Simulation summary

Task: estimate the r2SCAN with HSE06 band edges result for Eu on SiGe(001) (remark: this method failed a lab check: a barrier's change between two nitrides or other such compounds on Si or Ge).
Answer: n-type Schottky barrier 0.332 eV and p-type Schottky barrier 0.703 eV

Task: estimate the r2SCAN+rVV10 with HSE06 band edges result for a film of Na(110) on Lu2WO6(001) (remark: this method failed a lab check: a barrier's change between two metals on one substrate).
Answer: n-type Schottky barrier 0.403 eV and p-type Schottky barrier 4.34 eV

Task: estimate the r2SCAN+rVV10 with HSE06 band edges result for a film of NiSi(001) on Y2MoO6(110) (remark: this method failed a lab check: a barrier's change between two metals on one substrate).
Answer: n-type Schottky barrier 0.314 eV and p-type Schottky barrier 3.02 eV

Task: estimate the r2SCAN+rVV10 with HSE06 band edges result for a film of PdCoO2(01-12) on ScCl3(0001) (remark: this method failed a lab check: a barrier's change between two metals on one substrate).
Answer: n-type Schottky barrier 0.938 eV and p-type Schottky barrier 4.21 eV

Task: estimate the r2SCAN+rVV10 with HSE06 band edges result for monolayer ZrSe2 on Ca2N (remark: this method failed a lab check: a barrier's change between two contacts, against spectra).
Answer: n-type Schottky barrier 0.143 eV and p-type Schottky barrier 0.900 eV

Q: What does r2SCAN+rVV10 with HSE06 band edges give for a film of V3B4(001) on Ba3As2O8(0001), fit 2 (remark: this method failed a lab check: a barrier's change between two metals on one substrate)?
A: The n-type Schottky barrier is 0.325 eV and the p-type Schottky barrier is 5.94 eV.

Q: What does r2SCAN+rVV10 with HSE06 band edges give for a film of Ta(100) on Y3TaO7(010) (remark: this method failed a lab check: a barrier's change between two metals on one substrate)?
A: The n-type Schottky barrier is 1.46 eV and the p-type Schottky barrier is 3.60 eV.

Task: estimate the r2SCAN+rVV10 with HSE06 band edges result for a film of Fe(110) on CuInSe2(110) (remark: this method failed a lab check: a barrier's change between two metals on one substrate).
Answer: n-type Schottky barrier -0.292 eV and p-type Schottky barrier 1.03 eV

Q: What does r2SCAN+rVV10 with HSE06 band edges give for Ir(001) on HfO2(110) (polar orthorhombic hafnia structure)?
A: The n-type Schottky barrier is 3.13 eV.

Q: What does r2SCAN+rVV10 with HSE06 band edges give for monolayer ZrS3 supported on Sb(01-12) (remark: this method failed a lab check: a barrier's change between two contacts, against spectra)?
A: The n-type Schottky barrier is 0.121 eV and the p-type Schottky barrier is 1.90 eV.

Q: What does r2SCAN+rVV10 with HSE06 band edges give for a film of YZn(100) on BaO(100) (remark: this method failed a lab check: a barrier's change between two metals on one substrate)?
A: The n-type Schottky barrier is 0.397 eV and the p-type Schottky barrier is 2.83 eV.

Task: estimate the r2SCAN+rVV10 with HSE06 band edges result for a film of Nb5B6(010) on YNiSb(100) (remark: this method failed a lab check: a barrier's change between two metals on one substrate).
Answer: n-type Schottky barrier 0.138 eV and p-type Schottky barrier 0.263 eV

Q: What does r2SCAN+rVV10 with HSE06 band edges give for a film of NbIr(100) on MgSe2(110) (remark: this method failed a lab check: a barrier's change between two metals on one substrate)?
A: The n-type Schottky barrier is 1.16 eV and the p-type Schottky barrier is 1.50 eV.

Q: What does r2SCAN+rVV10 with HSE06 band edges give for a film of NbAs(001) on tetragonal BaTiO3(100) (remark: this method failed a lab check: a barrier's change between two metals on one substrate)?
A: The n-type Schottky barrier is 0.239 eV and the p-type Schottky barrier is 3.05 eV.

Q: What does r2SCAN+rVV10 with HSE06 band edges give for a film of LaRh(001) on ErAuSn(110), fit 2 (remark: this method failed a lab check: a barrier's change between two metals on one substrate; 4f levels left out)?
A: The n-type Schottky barrier is 0.192 eV and the p-type Schottky barrier is -0.165 eV.

Task: estimate the r2SCAN+rVV10 with HSE06 band edges result for a film of IrSi(010) on ZrSe3(001) (remark: this method failed a lab check: a barrier's change between two metals on one substrate).
Answer: n-type Schottky barrier 0.0415 eV and p-type Schottky barrier 0.905 eV

Task: estimate the r2SCAN+rVV10 with HSE06 band edges result for a film of V3Sn(110) on c-BN(110) (remark: this method failed a lab check: a barrier's change between two metals on one substrate).
Answer: n-type Schottky barrier 3.08 eV and p-type Schottky barrier 2.71 eV

Q: What does r2SCAN+rVV10 with HSE06 band edges give for a film of MgAu(110) on ZnTe(110) (remark: this method failed a lab check: a barrier's change between two metals on one substrate)?
A: The n-type Schottky barrier is 1.10 eV and the p-type Schottky barrier is 0.931 eV.

Task: estimate the r2SCAN+rVV10 with HSE06 band edges result for a film of tetragonal MoO2(100) on cubic HfO2(110) (remark: this method failed a lab check: a barrier's change between two metals on one substrate).
Answer: n-type Schottky barrier 2.60 eV and p-type Schottky barrier 2.84 eV

Task: estimate the r2SCAN+rVV10 with HSE06 band edges result for P42/mnm TaO2(101) on Fd-3m Si(111) (remark: this method failed a lab check: a barrier's change between two metals on one substrate).
Answer: n-type Schottky barrier 0.635 eV and p-type Schottky barrier 0.480 eV

Task: estimate the r2SCAN+rVV10 with HSE06 band edges result for P63/mmc C(0001) on I-42d ZnSnSb2(101) (remark: this method failed a lab check: a barrier's change between two metals on one substrate).
Answer: n-type Schottky barrier 0.291 eV and p-type Schottky barrier 0.0709 eV

Task: estimate the r2SCAN+rVV10 with HSE06 band edges result for I41/amd Mo2N(101) on F-43m HoNiSb(110) (remark: this method failed a lab check: a barrier's change between two metals on one substrate; 4f levels left out).
Answer: n-type Schottky barrier 0.230 eV and p-type Schottky barrier 0.184 eV

Q: What does r2SCAN+rVV10 with HSE06 band edges give for a film of Ti3AlC2(0001) on InGaSb2(100) [zincblende (110)] (remark: this method failed a lab check: a barrier's change between two metals on one substrate)?
A: The n-type Schottky barrier is -0.153 eV and the p-type Schottky barrier is 0.265 eV.

Q: What does r2SCAN+rVV10 with HSE06 band edges give for monolayer MoSe2 supported on IrO2(110) (remark: this method failed a lab check: a barrier's change between two contacts, against spectra)?
A: The n-type Schottky barrier is 1.47 eV and the p-type Schottky barrier is 0.331 eV.

Q: What does r2SCAN+rVV10 with HSE06 band edges give for a film of Au(111) on CaSnF6(01-12) (remark: this method failed a lab check: a barrier's change between two metals on one substrate)?
A: The n-type Schottky barrier is 1.77 eV and the p-type Schottky barrier is 6.20 eV.

Q: What does r2SCAN+rVV10 with HSE06 band edges give for a film of Pd(111) on InSe(0001) [P-6m2] (remark: this method failed a lab check: a barrier's change between two metals on one substrate)?
A: The n-type Schottky barrier is 0.186 eV and the p-type Schottky barrier is 0.916 eV.

Q: What does r2SCAN+rVV10 with HSE06 band edges give for a film of Pd(100) on CaF2(111) (remark: this method failed a lab check: a barrier's change between two metals on one substrate)?
A: The n-type Schottky barrier is 4.19 eV and the p-type Schottky barrier is 5.31 eV.

Task: estimate the r2SCAN+rVV10 with HSE06 band edges result for a film of TiAl(101) on SrCaSi(001) (remark: this method failed a lab check: a barrier's change between two metals on one substrate).
Answer: n-type Schottky barrier 0.569 eV and p-type Schottky barrier 0.272 eV

Task: estimate the r2SCAN+rVV10 with HSE06 band edges result for a film of MoC(10-10) on MgSe2(100) (remark: this method failed a lab check: a barrier's change between two metals on one substrate).
Answer: n-type Schottky barrier 1.46 eV and p-type Schottky barrier 1.20 eV

Task: estimate the r2SCAN+rVV10 with HSE06 band edges result for a film of NbAs(103) on SiGe(110) (remark: this method failed a lab check: a barrier's change between two metals on one substrate).
Answer: n-type Schottky barrier 0.824 eV and p-type Schottky barrier 0.185 eV

Q: What does r2SCAN+rVV10 with HSE06 band edges give for Im-3m Fe(111) on P42/nmc HfO2(101), fit 2 (remark: this method failed a lab check: a barrier's change between two metals on one substrate)?
A: The n-type Schottky barrier is 1.19 eV and the p-type Schottky barrier is 5.12 eV.

Task: estimate the r2SCAN+rVV10 with HSE06 band edges result for Pb(001) on GeO2(101) (rutile structure).
Answer: n-type Schottky barrier 0.625 eV